Computed values

When F interstitial at the As-core 30° Shockley partial dislocation in gallium(III) arsenide (space group F4̄3m, No. 216) (Burgers vector 1/6⟨112⟩, line along ⟨110⟩, glide plane (111), core structure: glide set, with its core atoms paired along the line, one defect per 16.0 Å of line) is calculated with HSE06 on r2SCAN geometries (remark: the same calculation in r2SCAN missed its lab check in Si; includes the potential of a charged line, which depends on the cell), the binding energy to the dislocation in charge state -1 (positive = attractive) is 1.17 eV.

We ran r2SCAN on substitutional Ga on the P site at the In-core 90° Shockley partial in indium(III) phosphide (space group F4̄3m, No. 216) (Burgers vector 1/6⟨112⟩, line along ⟨110⟩, glide plane (111), core structure: glide set, with the double-period reconstruction, one defect per 16.7 Å of line) (remark: this method missed its lab check in Si; includes the potential of a charged line, which depends on the cell) and found that its defect–dislocation binding energy at EF = EV + 0.54 eV, positive for attraction is 1.87 eV and its defect–dislocation binding energy at EF = EV + 1.03 eV, positive for attraction is 1.11 eV.

When substitutional Pd on the Ge site at a perfect screw dislocation in germanium (space group Fd3̄m, No. 227) (Burgers vector 1/2⟨110⟩, line along ⟨110⟩, core structure: glide set, reconstructed with a double period, one defect per 16.1 Å of line) is calculated with r2SCAN (remark: this method missed its lab check in Si), the defect–dislocation binding energy at EF = EV + 0.05 eV, positive for attraction is 1.36 eV and the defect–dislocation binding energy at EF = EV + 0.15 eV, positive for attraction is 1.36 eV.

We ran r2SCAN on PBEsol geometries on Sb on Ta's site at the 1/2⟨111⟩ 71° mixed dislocation in Ta (space group Im-3m) (Burgers vector 1/2⟨111⟩, line along ⟨111⟩, glide plane (110), one defect per 8.5 Å of line) (remark: this method missed its lab check) and found that its dislocation binding energy Eb (Eb > 0 means attraction) is 0.28 eV.

We ran dielectric-dependent r2SCAN hybrid on r2SCAN geometries on B_Si at a 90° Si-core Shockley partial on the (0001) basal plane of carborundum (space group P6₃mc, No. 186) (4H polytype, Burgers vector 1/3⟨1-100⟩, line along ⟨11-20⟩, glide plane (0001), core structure: glide set, with the single-period reconstruction, one defect per 12.3 Å of line) (remark: the same calculation in r2SCAN missed its lab check in Si) and found that its defect–dislocation binding energy at midgap EF, q = 0 at the core and q = -1 in the bulk, positive for attraction is 1.24 eV.

We ran HSE06 on r2SCAN geometries on Cu interstitial at the B-core 30° Shockley partial dislocation in boron monophosphide (space group F4̄3m, No. 216) (Burgers vector 1/6⟨112⟩, line along ⟨110⟩, glide plane (111), core structure: glide set, with its core atoms paired along the line, one defect per 12.8 Å of line) (remark: the same calculation in r2SCAN missed its lab check in Si; includes the potential of a charged line, which depends on the cell) and found that its binding energy to the dislocation in charge state +1 (positive = attractive) is 2.04 eV.

When substitutional As on the Ga site at the P-core 90° Shockley partial in gallium(III) phosphide (space group F4̄3m, No. 216) (Burgers vector 1/6⟨112⟩, line along ⟨110⟩, glide plane (111), core structure: glide set, with the double-period reconstruction, one defect per 15.4 Å of line) is calculated with HSE06 on r2SCAN geometries (remark: the same calculation in r2SCAN missed its lab check in Si), the binding energy to the dislocation in charge state 0 (positive = attractive) is 1.39 eV.

We ran r2SCAN on N-site H at an a-type TED in aluminium nitride (space group P6₃mc, No. 186) (Burgers vector 1/3⟨11-20⟩, line along [0001], glide plane (1-100), core structure: 4 ring, one defect per 10.0 Å of line) (remark: this method missed its lab check in Si; the clean core has a lower form, which was corrected for; the core shifts or is rebuilt, so it depends on the defects' spacing) and found that its defect–dislocation binding energy at midgap EF, q = 0 at the core and q = +2 in the bulk, positive for attraction is 3.82 eV, its binding energy to the dislocation in charge state +2 (positive = attractive) is 3.39 eV, its binding energy to the dislocation in charge state +1 (positive = attractive) is 3.83 eV, its binding energy to the dislocation in charge state 0 (positive = attractive) is 4.10 eV, its binding energy to the dislocation in charge state -1 (positive = attractive) is 5.80 eV and its binding energy to the dislocation in charge state -2 (positive = attractive) is 7.32 eV.

We ran HSE06 on r2SCAN geometries on sulfur replacing silicon at the Shockley partial of 90° character in elemental silicon (space group Fd3̄m, No. 227) (Burgers vector 1/6⟨112⟩, line along ⟨110⟩, glide plane (111), core structure: glide set, with the single-period reconstruction, one defect per 15.4 Å of line) (remark: the same calculation in r2SCAN missed its lab check; the clean core has a lower form, which was corrected for) and found that its defect–dislocation binding energy at EF = EV + 0.1 eV, positive for attraction is 0.85 eV and its defect–dislocation binding energy at EF = EV + 0.98 eV, positive for attraction is 1.81 eV.